DFT results

cubic GaAs, point defect Hf_Ga, uncharged, spin magnetic moment 1 μB
functional: HSE06 hybrid DFT
remark: from a small supercell, whose images affect the defect strongly
d_Hf–As (4 nearest As): 2.58 Å